rev-vdW-DF2 run on Br4I3Cl [Imm2] finished: formation energy from the elements = -0.40 eV per atom
RPA@r2SCAN run on PdRbCsH4 [I-4m2] finished: formation energy from the elements = -0.29 eV per atom